Simulation summary

α-quartz SiO2(10-10) with a vicinal silanol density of 7.6 nm⁻², etch step (*O)Si(OH)3 + H2O(g) → *OH + Si(OH)4(g) (H2O breaking the last Si-O back bond, with a neighbouring group of the surface as the proton's relay; once the site has reacted with 2 H2O), supercell cross-section 1.31 nm² by r2SCAN+rVV10 (remark: charges from the smooth valence density) => atoms-in-molecules charge on the reacting silicon atom in the transition structure 3.23 e
Hf0.75Zr0.25O2:Si (Pca2₁, Si on 6.25% of cation sites), 0 GPa, Hf23Zr7Si2O64 quasirandom supercell, single configuration, single domain, 1-axis on the long axis, 3-axis on the polarization vector as defined from cubic fluorite by DFT-r2SCAN (remark: not checked against measurements) => elastic constant C11 249 GPa, elastic constant C22 387 GPa, elastic constant C33 364 GPa, elastic constant C23 134 GPa, elastic constant C13 55 GPa, elastic constant C12 112 GPa
zircon-type hafnium(IV) silicate, palladium interstitial defect by DFT-r2SCAN (remark: this charge state isn't settled) => Pd–O nearest-neighbour bond length for charge +2 1.95 Å
W atom dissolved interstitially in amorphous Ni55W45, inserted into the largest voids, then relaxed, average over sites by PBEsol on r2SCAN geometries (remark: the same calculation in r2SCAN missed its lab check; a learned potential made the glass; single hops understate the barrier to diffusion) => lowest barrier for a single hop 2.04 eV
bare monoclinic HfO2(001), surface Hf atom (bonded to 5 O and H; 0.8 Å below the adsorbate-free surface's top heavy atom; one of 2 alike) beside reacted trisilylamine (split into H8NSi3 (on Hf and O) and H (on Hf)), coverage 0.95 per nm² by HSE06 ΔSCF on r2SCAN+rVV10 geometries (remark: its lab check passed, but had no case like this; the surface is metastable, as it has a lower form; other products may be lower; less sure for a transition metal in a compound) => Hf 4f7/2 relative binding energy (substrate line set to zero) 0.02 eV
gas-phase dissociation MoCl(NCMe)⁻ (rearranged) → Mo(NCMe) + Cl⁻, NCMe: acetonitrile by ωB97M-V//ωB97X-D3(BJ) (remark: not checked against measurements; the ion may have a lower form) => fragmentation energy at 0 K 2.50 eV
bare α-Al2O3(0001), reaction WCl5 → WCl4* + Cl* (dissociative adsorption), 1.37 nm² cell by HSE06-D3(BJ)//r2SCAN+rVV10 (remark: not checked against measurements) => energy of reaction from isolated reactants to product -3.49 eV, reaction energy referenced to the separated reactants, for the most favorable site found -3.98 eV
the gas-phase dissociation SbMe2(NHtBu) → SbMe(NHtBu) + CH3 by CCSD(T)//ωB97X-D3(BJ) (remark: not checked against measurements) => 0 K bond dissociation energy 2.44 eV
osmium in P63/mmc, No. 194, free-standing (0001) slab, 0.65 nm thick,, slab of 3 atomic layers, ordered Cl adlayer (7.7 atoms/nm²) on the top surface, 300 K, transport along [11-20] by PBEsol + non-self-consistent spin-orbit coupling on rescaled r2SCAN geometries (remark: not checked against measurements; the adsorbed atoms are so close that they probably repel and overlap) => G_ball/W (ΔEF = -0.2 eV) 8.93 G₀/nm, G_ball/W (ΔEF = -0.1 eV) 8.47 G₀/nm, G_ball/W (ΔEF = +0.1 eV) 8.93 G₀/nm, G_ball/W (ΔEF = +0.2 eV) 9.18 G₀/nm
reaction Ti(HN(CH3)2)(N(CH3)2)Cp(NH)* → Ti(N(CH3)2)Cp(NH)* + HN(CH3)2* on N/Ti-terminated TiN(100) by harmonic transition-state theory on r2SCAN+rVV10//rev-vdW-DF2 (remark: the same calculation in rev-vdW-DF2 missed its lab check on barriers) => log10 of the forward rate constant in s⁻¹ at 200 °C 10.0, log10 of the forward rate constant in s⁻¹ at 300 °C 10.6, log10 of the forward rate constant in s⁻¹ at 400 °C 11.1, base-10 logarithm of the per-site reverse rate constant in s⁻¹ at 300 °C and unit coverages -1.7
amorphous In-Ga oxide (In:Ga = 2:1), O atom (bonded to 2 In and 1 Ga; 2.60 Å from the defect) at an O vacancy holding one H (charge -1; as H on metal; the missing O was bonded to 2 In and 1 Ga; nearest metals Ga at 1.6 Å, In at 1.9 Å, In at 2.4 Å, In at 3.1 Å and Ga at 3.1 Å) by LAK on r2SCAN geometries (remark: such values missed their lab check; a learned potential made the glass; metals trap two of the electrons, and in HSE06 such forms are almost never as stable as charge +1; the sign means little, as η is near 1) => C_Q(¹⁷O) -3.80 MHz
a-In-Ga-O (cation ratio In:Ga = 3:1), O atom (bonded to 3 In and 1 Ga at 2.02 to 2.16 Å), melt-quench model no. 8, without defects by HSE06 on r2SCAN geometries (remark: such values missed their lab check; a learned potential made the glass) => C_Q(¹⁷O) -1.21 MHz
the reaction Al(CH3)2Cl* → Al(CH3)2* + Cl* on Al/Sc-terminated Al3Sc(111) precovered with 3.0 (Cp) per nm², 2.03 nm² cell by harmonic transition-state theory on optB88-vdW//rev-vdW-DF2 (remark: the same calculation in rev-vdW-DF2 missed its lab check on clean surfaces' barriers; the saddle has no imaginary mode on a rigid slab; the surface itself rearranges; may include a further rebuilding of the surface; may be too fast, as any rise to the separated fragments isn't counted) => log10 of the reactive sticking coefficient at 300 °C, neglecting site blocking by the layer -0.6
Hf2Si2O5N2 in non-crystalline form, one H2 molecule, guest stationary in the most stable position of one cell, its centre 2.5 Å from the nearest atom of the empty glass, nearest guest–host pair H–O at 2.47 Å by r2SCAN+rVV10 (remark: a learned potential made the glass) => total Bader charge of the molecule -0.01 e, molecular bond length 0.746 Å, greatest distance moved by any atom of the glass 0.12 Å, host strain energy 0.03 eV
ZnO (P63mc) with Bi on 2.78% of the Zn sites (1.2×10²¹ cm⁻³), periodic array of neutral dopants, at the undoped r2SCAN lattice, no spin-orbit coupling by HSE06 on r2SCAN geometries (remark: not checked against measurements) => mean energy of the Bi p level in the conduction band above the valence band edge 4.85 eV, bottom of the Bi p level in the conduction band (above the valence band edge) 4.84 eV, top of the bismuth p level in the conduction band, referenced to the valence band top 4.86 eV, occupation of the Bi p-like state in the conduction band 0.0 %, share on Bi of the Bi p level in the conduction band 35 %
elementary step MoO(OH)Br2* + * → MoOBr2* + OH* on Si-terminated Mo5Si3(110) by rev-vdW-DF2 (remark: this method missed its lab check) => barrier height from the adsorbed reactant to the transition state 0.36 eV
SiCl4 adsorbed on Si-terminated NbSi2(10-12) precovered with 13.7 Si per nm², 1.53 nm² cell by r2SCAN+rVV10//rev-vdW-DF2 (remark: the same calculation in rev-vdW-DF2 missed its lab check on clean surfaces; the layer has a lower arrangement that the search missed) => adsorption energy E_ads (negative = bound) -0.45 eV, ΔΔE_ads vs. clean surface (positive = weaker binding) -0.04 eV
SiO2 on strained Si0.5Ge0.5(001), lattice-matched in-plane to Si, Si dangling bond (backed by two Si and one Ge, a centre of the Pb family) near the interface, 0.9 Å into the Si0.5Ge0.5 from interface 1, total charge 0, reaction: Si-H + H′2 → Si-H′ + HH′ by HSE06 + transition-state theory with a kT/h prefactor (remark: one path at one site in one model; the products have a lower arrangement; this method missed its lab check) => log10 of the backward rate constant in s⁻¹, including ZPE correction, at 125 °C -16.9, log10 of the backward rate constant in s⁻¹, including ZPE correction, at 400 °C -4.5
HfO2:Sn (Pca2₁, Sn on 6.25% of cation sites), film orientation (111), biaxial strain 0%, one Hf30Sn2O64 SQS, switching path: uniform, via tetragonal by r2SCAN+rVV10 (remark: not checked against measurements) => transition-state energy for polarization switching, relative to the initial polar state 82.5 meV per formula unit, total energy change on polarization reversal with the dopant configuration frozen 0.6 meV per formula unit, Ps along c (ΔP/2) 52.5 μC/cm², out-of-plane spontaneous polarisation 30.6 μC/cm²
HCOOH on F-terminated monoclinic ZrO2(-111), 18.0 F per nm², associative (non-dissociative) adsorption at 0.75 nm⁻² by rev-vdW-DF2//r2SCAN+rVV10 (remark: not checked against measurements; the surface is metastable, as it has a lower form; a bond of the surface opens) => adsorption energy (negative if bound) -1.03 eV
Se-doped GaSb (F-43m, 6.25% of Sb sites substituted, 1.1×10²¹ cm⁻³), periodic dopant array, charge state q = 0, cell fixed to the undoped r2SCAN+rVV10 lattice, no SOC by TASK on r2SCAN geometries (remark: not checked against measurements) => doping-induced valence band edge shift (aligned at the host cores) -0.161 eV, VBM spectral weight 94 %, Se contribution to the valence band maximum 2.3 %, CBM shift upon doping, with host-core alignment -0.391 eV, fraction of spectral weight preserved at the conduction band edge 86 %, Se character of the CBM 3.9 %
RuSi in Pm-3m, Cr migration by the interstitial mechanism by DFT-r2SCAN (remark: not checked against measurements) => transition-state solution energy of Cr, highest saddle, vs. elemental bulk Cr 7.21 eV, true interstitial energy above the ground-state configuration on a host lattice site 0.00 eV
AlBr2Cl on aluminum-terminated D0₂₃-structured ZrAl3(110) by optB88-vdW//rev-vdW-DF2 (remark: the same calculation in rev-vdW-DF2 missed its lab check on binding energies) => G_ads (harmonic), 10 Pa, 200 °C -0.96 eV, G_ads (harmonic), 10 Pa, 300 °C -0.70 eV, G_ads (harmonic), 10 Pa, 400 °C -0.44 eV
one F atom replacing one O atom in amorphous In-Ga-Zn oxide (In:Ga:Zn atomic ratio 2:1:1), O site, d(Ga–O) = 1.83, 1.84 Å and d(Zn–O) = 2.03 Å in the defect-free cell by DFT-HSE06 (remark: a learned potential made the glass; not checked against measurements; one site in one model) => Fermi level, counted upwards from the conduction band minimum, at which the ion takes two electrons and parts into a neutral O vacancy and a distant ion (charge +1) 0.56 eV
short-circuited Pt(111)/Hf0.5Zr0.5O2(111)/Pt(111) capacitor with the film in the ferroelectric Pca2_1 phase, 6 cation planes thick, ordered alloy, fcc Pt strained to fit the film, abrupt single-domain model, polarization counted from cubic fluorite, polarized from bottom to top, with one O vacancy just under cation plane 2 from the bottom (by its place in the cubic fluorite), on a site that is threefold in the bulk, one per 45 Å², neutral cell by r2SCAN+rVV10 (remark: not checked against measurements; an electrode reconstructed; includes a local reversal of the film's polarization; the defect may be spread over several sites; includes a slide or shear of the stack) => ΔE_vac (ref. O2, 0 K, uncorrected) 4.00 eV
a-Ga-Zn-O (cation ratio Ga:Zn = 1:1), O atom (neighbours Ga at 1.88 Å (which has 4 O), Zn at 1.91 Å (4 O), Zn at 1.94 Å (4 O), Zn at 2.35 Å (4 O); 2.41 Å from the defect) at interstitial H (charge -1; as H on metal; nearest metals Zn at 1.7 Å, Ga at 1.8 Å, Zn at 2.6 Å, Ga at 2.7 Å and Zn at 2.7 Å) by HSE06 ΔSCF on r2SCAN geometries (remark: not checked against measurements; a learned potential made the glass; usually not the lowest form at this charge; without the cell's charged background, about 0.2 eV higher per unit of positive charge) => O 1s chemical shift in binding energy, referenced to the average of all O sites in the defect-free film -0.56 eV
bixbyite scandium sesquioxide, titanium interstitial defect by DFT-r2SCAN => Bader charge on Ti for defect charge state q = +4 2.23 e, Bader charge on Ti for defect charge state q = +3 1.95 e, Bader charge on Ti for defect charge state q = +2 1.60 e, Bader charge on Ti for defect charge state q = 0 1.23 e, Bader charge on Ti for defect charge state q = -1 1.00 e, Bader charge on Ti for defect charge state q = -2 0.84 e
B1 magnesium monoxide, aluminum-fluorine pair (Al_Mg–F_O), ground-state structure at each charge state q by DFT-r2SCAN (remark: not checked against measurements) => relaxation volume in charge state 0 10.1 Å3, min. slope of formation energy vs. (001) biaxial tensile strain across orientational variants of the defect, charge 0 -195 meV/%, biaxial strain coefficient of the defect formation energy ((001) plane, tensile positive), highest value over all orientations, charge state 0 -47 meV/%, lowest slope of formation energy vs. tensile strain among defect orientations, uniaxial stress along [110], charge 0 -114 meV/%, maximum ∂E_form/∂ε over orientations, uniaxial tension along [110] with lateral relaxation, charge state 0 -19 meV/%
wurtzite aluminium nitride, gallium-nitrogen pair (Ga_Al–N_i), charge +1, Cs symmetry, atom: the defect's N, with 1 N, 1 Al and 1 Ga as neighbours by DFT-r2SCAN => Einstein frequency along the stiffest axis (all other atoms fixed) 1118 cm⁻¹, ν̃_E (intermediate-stiffness axis, all other atoms fixed) 608 cm⁻¹, ν̃_E (softest axis, all other atoms fixed) 258 cm⁻¹
substitutional N on the O site in amorphous Ga-Zn-O (Ga:Zn = 2:1) by DFT-r2SCAN (remark: a learned potential made the glass; not checked against measurements, and a related check on crystals missed; a single hole may be bound too weakly) => std. dev. over sites of the effective correlation energy U 0.48 eV
an N dangling bond (backed by two Si) with added H near the interface of SiO2 on Si3N4 (model 2), 2.9 Å into the amorphous Si3N4 from interface 2 by DFT-r2SCAN (remark: one site in one model; this method missed its lab check) => bond length N-H (q = 0) 1.008 Å, harmonic N-H stretching-mode wavenumber (q = 0) 3592 cm⁻¹, N-H stretching-mode wavenumber including anharmonicity, charge state 0 3443 cm⁻¹, harmonic N–deuterium stretch wavenumber, q = 0 2625 cm⁻¹, anharmonic N-deuterium stretching vibrational frequency in the 0 charge state 2545 cm⁻¹
PH3 on the Al/Cu-terminated η2-CuAl(001) surface, with a the longest and b the shortest cell axis by r2SCAN+rVV10//rev-vdW-DF2 (remark: the same calculation in rev-vdW-DF2 missed its lab check) => adsorption energy E_ads (negative = bound) -0.75 eV